Task: estimate the r²SCAN+rVV10 result for C2H7NO3S (space group P2_1/c, #14).
Answer: electrons per atom (filled shells, C 2p) 3.1, band centre from the valence band top (filled shells, C 2p) -4.69 eV, electrons per atom (filled shells, H 1s) 0.6, band centre from the valence band top (filled shells, H 1s) -5.60 eV, electrons per atom (filled shells, O 2p) 4.9 and band centre from the valence band top (filled shells, O 2p) -2.31 eV

Task: estimate the r²SCAN+rVV10 result for Cl6Rb2Rh (space group Fm-3m, #225).
Answer: energy of formation -1.53 eV/atom

Task: estimate the r²SCAN+U shifted to the HSE06 gap result for Ba2MnUO6 (space group Fm-3m).
Answer: direct absorption at 589 nm 0.00 per μm and efficiency of an ideal solar cell 0.5 μm thick by direct absorption 1.9 %

Task: estimate the r2SCAN result for HfN5Y4 (space group I4, #79).
Answer: interband ε2 (3 eV) 3.9 and interband ε2 (5 eV) 4.3

Q: What does r²SCAN+SOC give for Ca2LaNaO4 (space group P2/m, #10)?
A: The valence spin splitting is 0.00 meV, the valence spin splitting coefficient α is 0.00 eV Å, the conduction spin splitting is 0.00 meV and the conduction spin splitting coefficient α is 0.00 eV Å.

Q: What does r2SCAN give for BaB2O4 (space group R-3c)?
A: The mean Bader basin volume (Ba) is 25.4 Å³, the mean Bader basin volume (B) is 1.7 Å³ and the mean Bader basin volume (O) is 17.3 Å³.

Q: What does r2SCAN give for O4PdSb (space group Cmmm, #65)?
A: The largest spin moment within a sphere is 0.49 μB.

Task: estimate the r2SCAN result for La3CO2 (space group P-3m1).
Answer: field gradient Vzz (C) 0.67 ×10²¹ V/m², field gradient's asymmetry (C) 0.00, field gradient Vzz (O) -0.08 ×10²¹ V/m², field gradient's asymmetry (O) 0.00, quadrupole coupling size (O) 0.051 MHz and highest NQR line (O) 0.015 MHz